r2SCAN+rVV10 predicts that the band of the antisymmetric C-H stretch of CH3 bonded to C (the lower in wavenumber of 2 such; 2 modes per cell) at the reacting site after the step O-H* + Hf(MeCp)2Me(OMe) → O-Hf(MeCp)2(OMe)* + CH4 on low-cristobalite SiO2(101) (single-silanol coverage: 4.9 nm⁻²) (simulation cell of 1.6 nm²) (remark: such values missed their lab check in r2SCAN+rVV10; the product may have lower forms) has a harmonic wavenumber (intensity-weighted mean) of 3086 cm-1, an anharmonic wavenumber (Morse estimate) of 2961 cm-1 and a harmonic wavenumber with D in place of H of 2282 cm-1.

rev-vdW-DF2 predicts that the band of the rock of GeH3 bonded to Ge (2 modes per cell) at the reacting site before the step GeH3* → GeH* + H2(g) (at the two atoms of one dimer (Ge-GeH3 and Ge-H)) on otherwise hydrogen-saturated 2×1 silicon (001) surface (simulation cell of 2.4 nm²) has a harmonic wavenumber (intensity-weighted mean) of 438 cm-1.